| compound | symmetry | case | theory | formation enthalpy [eV per atom] |
|---|---|---|---|---|
| Zn2SSe | Cm | Cm order with 61% unlike pairs | PBEsol | -0.7 |